When the (110) surface of V2Pd5 in C2/c (8.7 Å film) is calculated with HSE06, the average DOS within approximately ±0.2 eV of the Fermi level is 0.297 states/eV per atom, the spin polarization ratio near the Fermi energy is 10.77 % and the max. atomic spin moment ms is 2.286 μB.
When intermetallic CoPt₂ in No. 63 is calculated with PBEsol, the average DOS within approximately ±0.2 eV of the Fermi level is 0.990 states/eV per atom, the spin polarization ratio near the Fermi energy is -48.77 % and the max. atomic spin moment ms is 1.994 μB.
When a (110)-oriented film of intermetallic Zr₃NbPd₂ (about 10 Å thick ({110} on the underlying cubic axes), with Pt for the outermost Pd) is calculated with r2SCAN, the average DOS within approximately ±0.2 eV of the Fermi level is 1.050 states/eV per atom.
When intermetallic AuAg₄Sn (010) in No. 38 (9.2 Å film) is calculated with r2SCAN, the average DOS within approximately ±0.2 eV of the Fermi level is 0.288 states/eV per atom.
We ran PBEsol on intermetallic YAg₈ (110) in No. 139 (18.6 Å film) and found that its average DOS within approximately ±0.2 eV of the Fermi level is 0.468 states/eV per atom.
When the (110) surface of Ta5W3 in P4/mmm (9.1 Å film) is calculated with r2SCAN, the average DOS within approximately ±0.2 eV of the Fermi level is 0.882 states/eV per atom.
We ran r2SCAN on the (101) surface of Ca4SnP in P4/mmm (8.2 Å film) and found that its average DOS within approximately ±0.2 eV of the Fermi level is 0.337 states/eV per atom.
We ran r2SCAN on a (100)-oriented surface of BaAg₂AlSe₄ (barium silver aluminum selenide) in No. 23 (10.4 Å film) (remark: doubtful: a label or description may not fit the structure that was computed) and found that its average DOS within approximately ±0.2 eV of the Fermi level is 0.419 states/eV per atom.
When intermetallic WAl (101) in No. 129 (11.3 Å film) is calculated with r2SCAN+SOC, the average DOS within approximately ±0.2 eV of the Fermi level is 0.402 states/eV per atom.
When intermetallic Mg₃LaY₂Ir₃ (010) in No. 38 (6.3 Å film) is calculated with vdW-DF-C09, the average DOS within approximately ±0.2 eV of the Fermi level is 0.617 states/eV per atom.
When Hf4ZrCu in P4/mmm is calculated with PBEsol, the average DOS within approximately ±0.2 eV of the Fermi level is 1.034 states/eV per atom.
We ran HISS on a (100)-oriented surface of GdPd₂Si (gadolinium palladium silicide) in No. 62 (11.0 Å film) and found that its average DOS within approximately ±0.2 eV of the Fermi level is 0.403 states/eV per atom, its spin polarization ratio near the Fermi energy is -7.41 % and its max. atomic spin moment ms is 7.146 μB.
When face-centered cubic palladium (111) (13.4 Å film) is calculated with r2SCAN, the average DOS within approximately ±0.2 eV of the Fermi level is 2.211 states/eV per atom.
When the (110) surface of NbMnFeAl in F-43m (6.2 Å film) is calculated with LDA, the average DOS within approximately ±0.2 eV of the Fermi level is 0.988 states/eV per atom, the spin polarization ratio near the Fermi energy is -29.06 % and the max. atomic spin moment ms is 2.308 μB.
We ran HISS on intermetallic CrRh₈ (100) in No. 139 (8.0 Å film) and found that its average DOS within approximately ±0.2 eV of the Fermi level is 0.663 states/eV per atom.
When intermetallic Co₂AgCu (100) in No. 139 (5.3 Å film) is calculated with HSE06 (remark: doubtful), the average DOS within approximately ±0.2 eV of the Fermi level is 0.268 states/eV per atom and the spin polarization ratio near the Fermi energy is -1.98 %.
When a sheet of HfSnS2Te2 in P2/m (2 layers) is calculated with SOGGA, the average DOS within approximately ±0.2 eV of the Fermi level is 0.155 states/eV per atom.
When intermetallic V₅GaAl₂ in No. 139 is calculated with LDA, the average DOS within approximately ±0.2 eV of the Fermi level is 0.858 states/eV per atom.
When a (100)-oriented surface of Mg₂LaSnGe (magnesium lanthanum tin germanide) in No. 107 (6.6 Å film) is calculated with LDA (remark: doubtful), the average DOS within approximately ±0.2 eV of the Fermi level is 0.810 states/eV per atom.
When a (100) film of ScNi2B2C (about 8 Å thick (on the ordered crystal's own axes)) is calculated with HSE06, the average DOS within approximately ±0.2 eV of the Fermi level is 0.455 states/eV per atom.
We ran r2SCAN+SOC on the (100) surface of NbW4 in C2/m (19.4 Å film) and found that its average DOS within approximately ±0.2 eV of the Fermi level is 0.484 states/eV per atom.
When the (100) surface of Ag5Cu4 in Fmm2 (7.8 Å film) is calculated with r2SCAN (remark: doubtful), the average DOS within approximately ±0.2 eV of the Fermi level is 0.327 states/eV per atom.
When the (100) surface of Co2PtSi2 in P4/mbm (16.5 Å film) is calculated with PBEsol (remark: doubtful: a missing or small moment may come from starting with too little spin, or none), the average DOS within approximately ±0.2 eV of the Fermi level is 0.708 states/eV per atom.
When intermetallic Pd₅Zn (101̄0) in No. 189 (12.3 Å film) is calculated with r2SCAN+D3(BJ), the average DOS within approximately ±0.2 eV of the Fermi level is 1.491 states/eV per atom.